DFT results

formula & space group & case & method & remark & result \\
\hline
L12 Pt3In & Pm-3m & - & DFT-PBEsol & - & DOS within ~0.4 eV of EF 0.693 states/eV per atom \\
Ga4N2PAs & Cm & neutral As interstitial, 32-atom cell, from the pure elements & DFT (r2SCAN) & - & formation enthalpy 2.8 eV \\
V4In2CN & P-3m1 & (10-10) surface, 7.8 Å film & PBEsol+DMFT & - & largest persistent d-electron local moment in the paramagnet 0.854 μB; highest instantaneous on-site magnetic moment of the d electrons 2.076 μB; quasiparticle mass renormalisation 1.527 \\
(001)-oriented Sc₂MoO₆ surface & P4₂/mnm, No. 136 & 13.9 Å film & DFT-PBEsol & - & calculated band-gap energy 1.8 eV \\
Zr₄RuRh & P4/mmm, No. 123 & neutral antisite Zr on the Rh sublattice (Zr_Rh), 24-atom cell, from the pure elements & MS1 & doubtful: it includes the strain energy of another functional's geometry & formation enthalpy 2.7 eV \\
BaCdBiF & P4/nmm, No. 129 & - & DFT-PBEsol & - & ΔHf -1.8 eV per atom \\
Hf5Te4 & I4/m & - & SCAN & - & DOS within ~0.4 eV of EF 0.546 states/eV per atom \\
Ti₂Ni & Fd3̄m, No. 227 & substitutional Nb on the Ti site (Nb_Ti) (6-fold site), 1 in 16 & PET-OMat-S (machine-learned potential) & - & energy of substitution 0.6 eV \\
(001)-oriented ScZr₂Bi surface & Cmcm, No. 63 & 4.3 Å film & hybrid DFT (HSE06) & - & work function φ 3.5 eV \\
MnRhCoSi & F4̄3m, No. 216 & - & DFT (r2SCAN) & - & net magnetization 1.3 μB/atom \\
Cu2CdSiS4 & I-42m & - & DFT (LDA) & - & electron effective mass 0.17 mₑ \\
Ti₃Mo₂ & - & thin (0001)-oriented layer, about 9 Å thick ({111} on the underlying cubic axes), with Nb for the outermost Ti & DFT-PBEsol & - & calculated band-gap energy 0.0 eV \\
UFe₅Si₃ & P4/mmm, No. 123 & substitutional Ge on the Si site (Ge_Si) (8-fold site), 1 in 12 & DFT-PBEsol & doubtful & lattice parameter a 3.879 Å; unit-cell edge length c 7.470 Å; average nearest-neighbor distance at the 8-coordinate dopant site 2.427 Å; change in cell volume per atom 0.577 % \\
(010)-oriented IrTe₅ surface & C2/m, No. 12 & 10.2 Å film & PET-OMat-S (machine-learned potential) & - & surface energy γ 0.5 J/m² \\
Ga₅NPAs₃ & Imm2, No. 44 & - & MACE-MPA-0+D3(BJ) (machine-learned potential) & - & atomic volume 20 Å^3/atom \\
(010)-oriented anticotunnite Li₂S surface & - & 7.5 Å film & rSCAN & doubtful: it includes the strain energy of another functional's geometry & surface energy γ 0.6 J/m² \\
SrCaAuN & P2₁/m, No. 11 & substitutional Mg on the Ca site (Mg_Ca), 1 in 8 & r2SCAN+rVV10 & - & energy of substitution 0.6 eV \\
(110)-oriented PdNi₃ surface & P4/mmm, No. 123 & 5.5 Å film & mBEEF & - & DOS within ~0.2 eV of EF 1.051 states/eV per atom; spin polarization near EF -75.13 %; maximum site-projected spin moment 0.967 μB \\
Co₂Al₅ & P6₃/mmc, No. 194 & substitutional Ti on the Al site (Ti_Al) (next to 6 Al and 6 Co), 1 in 20 & hybrid DFT (HSE06) & - & energy of substitution 0.2 eV \\
Ti6PdIn & Pm-3 & neutral In vacancy, 32-atom cell & DFT (r2SCAN) & - & DOS within ~0.4 eV of EF 1.266 states/eV per atom \\
MnFeCo₂ & P4/mmm, No. 123 & - & MEAM (force field) & - & stiffness matrix element C44 129.5 GPa; polycrystalline Poisson's ratio ν (Hill average) 0.361 \\
(110)-oriented Ta₅Mo₄Ni surface & P4/mmm, No. 123 & 6.8 Å film & BEEF-vdW & doubtful: it includes the strain energy of another functional's geometry & surface energy γ 2.8 J/m² \\
RbCrI3 & P-1 & neutral Rb vacancy, 30-atom cell & ωB97X & doubtful: the result may have an error that comes from the set-up or the analysis & calculated maximum gap around the Fermi energy 4.703 eV \\
Mo₂Ru₅ & R3̄m, No. 166 & - & DFT (r2SCAN) & - & lattice parameter a 2.713 Å; unit-cell edge length c 46.66 Å \\
Y₅Hf₃As₈ & R3̄m, No. 166 & substitutional P on the As site (P_As) (next to 3 Hf and 3 Y), 1 in 16 & DFT (r2SCAN) & - & DOS within ~0.4 eV of EF 0.299 states/eV per atom \\
Si2C & I-4m2 & As substituting for Si (next to 4 C), 1 in 20 & r2SCAN+SOC & - & DOS within ~0.4 eV of EF 0.144 states/eV per atom \\
SrZn₂AlSi & I4mm, No. 107 & neutral vacant Sr site (Va_Sr), 25-atom cell, from the pure elements & r2SCAN+SOC & doubtful & formation enthalpy 3.3 eV \\
Au2Zn2Al & P2/c & neutral Zn vacancy (12-fold site), 30-atom cell & DFT (r2SCAN) & - & DOS within ~0.4 eV of EF 0.303 states/eV per atom \\
AgBS₂ & - & thin (100)-oriented layer, about 13 Å thick (on the ordered crystal's own axes) & DFT (LDA) & - & ionization potential (IP) 5.9 eV \\
Sr₂NiH₅ & I4mm, No. 107 & - & hybrid DFT (HSE06) & doubtful: a missing or small moment may come from starting with too little spin, or none & DOS within ~0.4 eV of EF 0.191 states/eV per atom \\
RaTe & - & thin (110)-oriented layer, about 13 Å thick, with Cd for the outermost Ra & DFT-PBEsol & - & work function φ 5.5 eV \\
(110)-oriented Y₄ScAg₅ surface & P4/mmm, No. 123 & 9.9 Å film & hybrid DFT (HSE06) & - & work function φ 3.3 eV \\